Within DFT-HSE06, a lanthanum-for-zirconium substitution (La_Zr) in monoclinic ZrO₂ in P2₁/c (charge +2, spin 3/2, about C1 symmetry, nucleus: Zr with 7 O at 2.03 to 2.33 Å, 5.72 Å from the atom with the most spin) (remark: a lower, rearranged state exists; the isotropic part is numerically unsure by about 3 MHz; the isotropic part lacks core polarization) is found to have an A(⁹¹Zr) principal value (smallest in magnitude) of -1.36 MHz, a ⁹¹Zr hyperfine interaction tensor eigenvalue of second-largest magnitude of -1.44 MHz and a ⁹¹Zr hyperfine interaction tensor eigenvalue of greatest magnitude of -5.64 MHz.